{"compound": "tetragonal As2 Ge1 Pb1", "space_group": "I-42d", "method": "PBEsol", "formation energy [eV per atom]": 0.1}
{"compound": "rhombohedral As1 Be3 H3 Sb2 Sr3", "space_group": "R3", "method": "PBEsol", "formation energy [eV per atom]": -0.7}
{"compound": "tetragonal As2 Cd1 Pb1", "space_group": "P-4m2", "method": "LDA", "remark": "doubtful: it includes the strain energy of another functional's geometry", "formation energy [eV per atom]": 0.1}
{"compound": "LaAg3Ga", "space_group": "Cm", "method": "PBEsol", "formation energy [eV per atom]": -0.3}
{"compound": "Si2AsN3", "space_group": "P21", "method": "r2SCAN", "formation energy [eV per atom]": -0.1}
{"compound": "monoclinic ordered In0.75Al0.25P0.75As0.25", "space_group": "Cm", "method": "r2SCAN", "formation energy [eV per atom]": -0.5}
{"compound": "hexagonal Al1 Cu1 Ni1 Zr1", "space_group": "P-6m2", "method": "PBEsol", "formation energy [eV per atom]": -0.5}
{"compound": "hexagonal Si1 Ta1 Zr1", "space_group": "P-62m", "method": "MACE-MPA-0 (machine-learned potential)", "formation energy [eV per atom]": -0.7}
{"compound": "tetragonal Ge1 Nb1 Ti1", "space_group": "I4/mmm", "method": "PBEsol", "formation energy [eV per atom]": -0.6}
{"compound": "Hf2TiTe6", "space_group": "C2/m", "method": "rev-vdW-DF2", "formation energy [eV per atom]": -0.8}
{"compound": "tetragonal Bi4 Cd2 Pb1 Sn1", "space_group": "I-4", "method": "MS-B86bl", "formation energy [eV per atom]": 0.1}
{"compound": "cubic Sn1 Zn2", "space_group": "Fm-3m", "method": "MS-B86bl", "formation energy [eV per atom]": 0.1}
{"compound": "rhombohedral ordered Sn0.25Ge0.125Si0.625", "space_group": "R3m", "method": "TM", "remark": "doubtful: it includes the strain energy of another functional's geometry", "formation energy [eV per atom]": 0.1}
{"compound": "orthorhombic Ge2 Ir1 Pt1", "space_group": "Pmc21", "method": "SevenNet-l3i5 (machine-learned potential)", "formation energy [eV per atom]": -0.4}
{"compound": "trigonal Al1 Ga1 In1 Sb3", "space_group": "P3m1", "method": "PBEsol", "formation energy [eV per atom]": -0.1}
{"compound": "YCuSn", "space_group": "P4/nmm", "method": "LDA", "formation energy [eV per atom]": -0.6}
{"compound": "tetragonal Mg1 Na1 P1", "space_group": "P4/nmm", "method": "optB88-vdW", "formation energy [eV per atom]": -0.7}
{"compound": "monoclinic ordered Y2NBr2.5Cl0.5", "space_group": "Cm", "method": "HSE06", "formation energy [eV per atom]": -2.1}
{"compound": "trigonal Na6 O1 Te2", "space_group": "P-3m1", "method": "PBEsol+D4", "formation energy [eV per atom]": -1.0}
{"compound": "trigonal N5 Nb2 Ti2 V1", "space_group": "P3m1", "method": "MS-PBEl", "formation energy [eV per atom]": -1.2}
{"compound": "rhombohedral As1 Bi1 O1 Zn1", "space_group": "R-3m", "method": "optB88-vdW", "remark": "doubtful: it includes the strain energy of another functional's geometry", "formation energy [eV per atom]": -0.6}
{"compound": "cubic Al1 O6 Sr2 Ti1", "space_group": "Fm-3m", "method": "PBEsol", "formation energy [eV per atom]": -3.0}
{"compound": "Ta5NbTe6", "space_group": "P-62m", "method": "MACE-MPA-0 (machine-learned potential)", "remark": "doubtful: it relaxed to a cell whose proportions differ from the given one's by over 8%", "formation energy [eV per atom]": 0.1}
{"compound": "GaAlP2", "space_group": "R3m", "method": "PET-OMat-S (machine-learned potential)", "formation energy [eV per atom]": -0.5}